First-principles data

a-SiO<sub>2</sub> terminated by OH at an areal density of 4.1 nm⁻², band of the Si-O stretch of O bonded to Hf and Si (mixed with the symmetric Hf-O stretch of O bonded to Hf and Si; motion of the slab's own bonds; the higher in wavenumber of 2 such; one mode per cell) at the reacting site before the step (O)2HfCl2* + H2O → (O)2HfCl(OH)* + HCl (earlier: HfCl4 binds at O-H and loses Cl as HCl, then the grafted group loses Cl as HCl to another O-H), cell area 1.5 nm² by rev-vdW-DF2 (remark: one small patch, and a learned potential made the glass) -> bond length averaged over the stretching bonds 1.609 Å